Computed values

Compound, Space group, Theory, Theoretical band gap [eV]
hexagonal LiCuSb, "P63mc, #186", SCAN, 0.00
PbHgS2, Amm2, r2SCAN+rVV10, 0.00
Ga2ScB3As6, P3m1, DFT-HSE06, 0.00
rhombohedral MgCdO2, "R-3m, #166", DFT-r2SCAN, 1.99